Calculated properties

With r2SCAN+SOC, we obtain for a Si dopant on a Ge site (site 3 of 3) in Y2Pt3AlGe4 (space group P-4m2) (1 in 16) (remark: doubtful: it includes the strain energy of another functional's geometry) a substitution energy of -0.44 eV.
Calculations on Hg substituting for In in Ca5In2 (space group C2/c) (1 in 8) with r²SCAN yield a substitution energy of 0.34 eV.
Calculations on a S dopant on a Se site (site 2 of 2) in MoSeTe (space group Imm2) (1 in 8) with r²SCAN (remark: doubtful: it includes the strain energy of another functional's geometry) yield a substitution energy of -0.36 eV.
With PBEsol, we obtain for a Ni dopant on a Cu site (site 2 of 2) in Cu3Zn (space group I4/mmm) (1 in 24) a substitution energy of -0.14 eV.